At the r2SCAN level, Ca₂Bi₂O₇ (space group Imma, orthorhombic) shows a nearest neighbours (Bi–O) of 2.07 Å and a nearest neighbours (Ca–O) of 2.27 Å.